{"formula": "K3MoI6", "sg": "Fm-3m", "case": "on the lattice of K3MoBr6", "xc": "r2SCAN", "mh* (harmonic average over directions) [m0]": 1.617, "highest spin magnetic moment among all atomic sites [Bohr magnetons]": 2.153}